First-principles data

Mg7ZnS6SeTe [Cm] by PBEsol -> calculated bandgap 1.50 eV
(11-20) AlBN2 surface [P3m1], film thickness 4.3 Å by PBEsol -> calculated bandgap 1.85 eV